First-principles data

The (010) surface of B5P2AsSb2 in Imm2 (3.4 Å film) was studied in r2SCAN+SOC (remark: doubtful: it includes the strain energy of another functional's geometry), where its E_surf equals 0.79 J/m².
Within r2SCAN+SOC, zinc at the aluminum position in AlNb₂ in I4/mcm (on 1 of 16 sublattice sites) is found to have a DOS within ~0.4 eV of E_F of 0.660 states/eV per atom.
Within DFT (LDA), AlCu₆Ge in P4/mmm is found to have a DOS within ~0.4 eV of E_F of 0.296 states/eV per atom.
Within r2SCAN+D3(BJ), Al₃Pt₂Y in P-3m1 (remark: doubtful) is found to have a DOS within ~0.4 eV of E_F of 0.354 states/eV per atom.
Bi substituting for Si (site 2 of 2) in AuSiAs in P1 (1 in 12) was studied in hybrid DFT (HSE06), where its calculated max. energy gap near E_F equals 0.546 eV and its calculated HOMO-LUMO gap equals 0.000 eV.
A neutral vacant nitrogen site (next to 4 Cr, 1 Mo and 1 Ta) in CrMo₂TaN₂ in P4mm (24-atom simulation cell) was studied in PBEsol+DMFT, where its maximum long-time d-shell magnetic moment in the paramagnetic phase equals 2.435 μ_B and its highest instantaneous on-site magnetic moment of the d electrons equals 2.974 μ_B.
Within rev-vdW-DF2, lead at the molybdenum position (next to 2 Cu, 8 Mo and 4 Ru) in CuRuMo₂ in P4mm (on 1 of 16 sublattice sites) is found to have a DOS within ~0.4 eV of E_F of 0.952 states/eV per atom.
Within hybrid DFT (HSE06), the (100) V₇Ge surface in I4/mmm (film thickness 8.4 Å) is found to have an E_vac − E_F of 4.57 eV.
the (111) NbRb₂Cl₆ surface in Fm-3m (film thickness 23.0 Å) was studied in r2SCAN+SOC, where its DOS within ~0.2 eV of E_F equals 1.148 states/eV per atom.
Within DFT (LDA), Ni₂PdPtSi₄ in Pm (remark: doubtful: it includes the strain energy of another functional's geometry) is found to have a ΔE_f of -0.62 eV atom⁻¹.
Within DFT (PBEsol), AlNi₄Fe₃ in I4/mmm is found to have a mass density of 8.133 g/cc, a nearest-neighbor distance averaged over all atoms of 2.470 Å and a mean separation ⟨d⟩ between aluminum and its 12 closest neighbors of 2.500 Å.
HfZrO3 in C2/m was studied in DFT (PBEsol), where its DOS within ~0.4 eV of E_F equals 0.317 states/eV per atom.
Within DFT (LDA), ruthenium at the mercury position in stannite HgCu₂SiTe₄ (on 1 of 4 sublattice sites) (remark: doubtful: it includes the strain energy of another functional's geometry) is found to have a substitution energy of 1.84 eV.
Re₃UO₁₂ in Im-3m was studied in MACE-MPA-0 (machine-learned potential), where its average volume per atom equals 14.8 Å^3/atom.
Within hybrid DFT (HSE06), CoMgLi₂F₆ in R3 is found to have a calculated max. energy gap near E_F of 5.236 eV, a calculated HOMO-LUMO gap of 5.236 eV and a maximum site-projected spin moment of 2.728 μ_B.
Rh₂FeHf₃ in P4/mmm was studied in DFT (LDA), where its magnetic moment equals 0.10 μ_B/atom.